DFT results

PBE predicts that a (110)-oriented NaCr₂S₄ surface in P2/m (14.9 Å film) has a work function of 4.9 eV.
PBEsol gives Cs₄NBr in P4̄3m a calculated band gap of 0.0 eV.
LDA gives a (010)-oriented TaVF surface in Cm (4.6 Å film) an average DOS within approximately ±0.2 eV of the Fermi level of 0.535 states/eV per atom.
PBEsol gives the (010) surface of CoAuInBi in Pmn21 (21.3 Å film) a surface energy γ of 1.0 J/m2.